Calculated properties

formula; space group; method; lattice constant a [Å]; density [g/cm³]; mean distance to the nearest neighbour [Å]; shortest distance from Al to its first shell of neighbours [Å]; longest distance from Al to its first shell of neighbours [Å]
Ta6AgAl; Pm-3, #200; LDA; 5.121; 15.10; 2.625; 2.859; 2.859